Simulation summary

When TiOsPb (space group Cmcm, no. 63) (lattice parameters set to TiFePb values) is calculated with PBEsol+DMFT, the maximum PM-phase persistent d-shell moment is 0.159 μ_B, the largest unscreened (instantaneous) d-shell local moment is 1.575 μ_B and the mass enhancement factor is 1.131.
We ran PBEsol+SOC on Ta2MnRu (space group P4/mmm) and found that its magnetization M is 0.04 μB/atom.
We ran PBEsol on Co7Au2 (space group P-31m, no. 162) and found that its DOS within ~0.2 eV of EF is 0.968 states/eV per atom, its spin polarization near EF is -67.17 % and its largest single-site spin moment (m_max) is 1.672 μ_B.
We ran LDA on ScTaPt4Ga2 (space group P-6m2, no. 187) (at 9 GPa) and found that its DOS within ~0.2 eV of EF is 0.441 states/eV per atom.